beta-Mn2V2O7 (C2/m); r2SCAN+U; formation energy -2.33 eV per atom
Sc2SbTe (P63/mmc); DFT-r2SCAN; formation energy -1.27 eV per atom